compound	system	functional	remark	result
α-quartz SiO2(10-10) with 7.6 vicinal silanols per nm²	etch step (*O)3SiF + HF(g) + H2O(g) → (*O)2SiF2 + *OH + H2O(g) (HF breaking the Si-O back bond, with H2O as the proton's relay), 1.31 nm² supercell	r2SCAN+rVV10	not checked against measurements; the reference surface relaxed to a lower form	co-adsorption energy of both molecules before reaction (negative if bound) -1.44 eV; reaction energy (from the separated reactants to the separated products) 0.00 eV; reaction energy (from the separated reactants to the separated products, at the best site found) -0.42 eV; reaction energy (from the separated reactants to the adsorbed products, before desorption) -0.55 eV
Si(100)-(2×1), with one H on each dimer atom	etch step (*Si)2(*SiH)SiF + HF(g) + HF(g) → (*Si)2SiF2 + *SiH2 + HF(g) (HF breaking the Si-Si dimer bond, with a second HF as the proton's relay), 1.18 nm² cell	rev-vdW-DF2//r2SCAN+rVV10	not checked against measurements	co-adsorption energy of both molecules before reaction (negative if bound) -0.65 eV; reaction energy (from the separated reactants to the separated products, at the best site found) -1.43 eV